| Crystal | Symmetry | experimental value | Theory | Result |
|---|---|---|---|---|
| Sc5Mg2RuIr2 | P4/mbm | - | r2SCAN | unscreened Drude plasma frequency ħω_p 2.44 eV; lowest principal unscreened plasma frequency 1.80 eV; lowest-energy plasmon 11.99 eV; plasmonic quality factor −ε1/ε2 at 633 nm 0.26; solar-weighted absorptance of an optically thick sample 41 %; light transmittance τv of a 10 nm layer 28 % |
| calcite-type AlBO3 | R-3c | - | r2SCAN | electron effective mass 1.00 m0 |
| PdCuAuIn | Pmmm | - | r2SCAN | elastic tensor component C11 183 GPa; elastic tensor component C12 140 GPa; elastic tensor component C13 120 GPa; elastic tensor component C22 164 GPa; elastic tensor component C23 122 GPa; elastic tensor component C33 175 GPa |
| AuIn3Sc6 | P21/m, #11 | - | r2SCAN | DOS at EF 0.55 per eV per atom |
| GaScZn11 | C2/m, #12 | - | r2SCAN | imaginary part of the interband dielectric function at 0.5 eV 60; imaginary part of the interband dielectric function at 0.75 eV 42; imaginary part of the interband dielectric function at 1 eV 43; imaginary part of the interband dielectric function at 1.25 eV 40; imaginary part of the interband dielectric function at 1.5 eV 42; imaginary part of the interband dielectric function at 2 eV 46 |
| AtBiCl2 | C2/m, #12 | - | r2SCAN with spin–orbit coupling | spin-orbit-induced spin splitting in the valence band 0.00 meV; spin-splitting coefficient αVB 0.00 eV Å; conduction band spin-splitting energy 0.00 meV; SOC-induced spin-splitting parameter α (conduction band) 0.00 eV Å |
| orthorhombic Ru2Si3 | - | hole mass = 7.5 m_e (orthorhombic, Hall mobility and Seebeck) | r2SCAN | electron effective mass mn* (density of states) 1.7 m0; effective density of states at the conduction band edge at 300 K 5.5e+19 cm^-3; energy difference between the first and second conduction bands 0.00 eV; hole effective mass 0.30 m0; hole DOS effective mass 0.34 m0; effective density of states at the valence band edge at 300 K 5e+18 cm^-3 |
| PtRh2Sc5 | I4/mcm, #140 | - | r2SCAN | wavelength at the reflectance minimum 480 nm; reflectance at the dip minimum 45 % |
| Cs6RaCl8 | Fm-3m | - | r2SCAN+rVV10 | splitting of the top two valence bands 0.00 eV |
| Br3CdClTl2 | Immm, #71 | - | r2SCAN+rVV10 | conduction-band effective mass along c 0.26 m0; conduction-band effective mass along b 0.41 m0; effective electron mass in the a direction 0.43 m0 |
| AsBr12Pu7 | R-3, #148 | - | r2SCAN+U | magnetization M 2.05 μB/atom |
| As6Hf2Sr3Zr | C2/m, #12 | - | HSE06 | calculated electronic band gap 0.00 eV |
| Mn(SCN)2·4H2O | P21/c, #14 | - | r2SCAN+rVV10 | shortest H–O distance 0.97 angstrom; shortest N–C distance 1.17 angstrom; shortest C–S distance 1.63 angstrom; shortest N–Mn distance 2.09 angstrom |
| GeSb2Zr5 | I4/mcm, #140 | - | r2SCAN | ⟨V_Bader⟩(Zr) 17.5 Å3; ⟨V_Bader⟩(Ge) 22.2 Å3; ⟨V_Bader⟩(Sb) 30.2 Å3 |
| Al9FeSr | P63/mmc, #194 | - | r2SCAN | modulus of elasticity in shear 37.1 GPa; Young's modulus (Y) 95.9 GPa; lateral contraction ratio ν 0.29; density ρ 3.26 g/cc; B 73.8 GPa; universal anisotropy index A^U 1.6 |
| GaTh | Pnma, #62 | - | r2SCAN | K0 80 GPa |